Sr2YPd9 intermetallic [R-3m, #166] / r²SCAN / absorptive part of the interband relative permittivity at 3 eV: 12 / absorptive part of the interband relative permittivity at 5 eV: 5.2
Ca3Ag2Sn3 intermetallic [Cmcm, #63] / r²SCAN / absorption cross section per particle volume (C_abs/V) for a small sphere immersed in water, 400 to 700 nm: 17 μm²/μm³ / absorption cross section per particle volume (C_abs/V) for a small sphere immersed in water, 700 to 1350 nm: 6.5 μm²/μm³
Y2CoPdGe4 [Amm2] / r²SCAN / g(EF): 0.38 per eV per atom
SmCoB5O10 [P21/c, #14] / r²SCAN+U / Curie-Weiss temperature ΘCW (4f moments not included): 7.8 K
barium calcium tin oxide (Ba4CaSn3O12) [Im-3m, #229] / r²SCAN / O-site μ_spin magnitude (incl. SOC): 0.16 Bohr magnetons / total spin mag. moment incl. SO coupling: 2.00 μB per formula unit
strontium ruthenium iridium oxide (Sr6RuIr2O12) [C2/m, #12] / HSE06 / calculated single-spin-channel band gap: 1.26 eV
MnPdPtGa intermetallic [I-4m2, #119] / r²SCAN / maximum local spin magnetic moment μ_spin within a sphere: 4.06 Bohr magnetons
HfCo4Al8 [I4/mmm] / r²SCAN / Vzz at the Hf nucleus: 7.96 ×10²¹ V/m² / quadrupole asymmetry parameter for hafnium: 0.00 / unsigned quadrupole coupling constant (QCC) of Hf: 649 MHz / highest pure quadrupole resonance frequency of hafnium: 139 MHz / Vzz at the Co nucleus: -2.59 ×10²¹ V/m² / quadrupole asymmetry parameter for cobalt: 0.89
K2PdS8O26 [P-1, #2] / r²SCAN / Pugh's ratio B/G: 2.28 / longitudinal elastic wave velocity (vl): 2.99 km s⁻¹ / sound velocity vT (shear mode): 1.57 km s⁻¹ / Debye sound velocity vD: 1.76 km s⁻¹ / T_Debye: 214 K / κph,min: 0.57 W/m·K
Sr2AgZn6Al intermetallic [C2/m, #12] / r²SCAN / average Bader volume per Sr atom: 21.2 Å^3 / average Bader volume per Ag atom: 26.6 Å^3 / average Bader volume per Zn atom: 21.3 Å^3 / average Bader volume per Al atom: 19.8 Å^3
Ag6InGa12 intermetallic [R-3m, #166] / r²SCAN / silver 4d density of states at the Fermi energy per eV per silver atom: 0.068 / indium 5s density of states at the Fermi energy per eV per indium atom: 0.039 / indium 5p density of states at the Fermi energy per eV per indium atom: 0.29 / gallium 4s density of states at the Fermi energy per eV per gallium atom: 0.10 / gallium 4p density of states at the Fermi energy per eV per gallium atom: 0.30
Li2Sn(OH)6·2H2O [P21/c] / r²SCAN+rVV10 / CBM effective mass: 0.52 m_0
GdPd3 intermetallic [Pm-3m, #221] / r²SCAN / calculated band-gap energy: 0.00 eV
cesium thallium phosphide (Cs2TlP) [Imm2, #44] / HSE06 / calculated smallest direct gap: 1.07 eV / calculated Eg (with SOC): 0.90 eV / calculated minimum vertical band gap in the presence of SOC: 1.09 eV
Cs2IrF6 [P-3m1] / HSE06 / maximum absolute site-projected moment within Ir spheres: 0.55 Bohr magnetons
Sc3PdC4 [Immm] / r²SCAN / formation energy from the elements: -0.50 eV/atom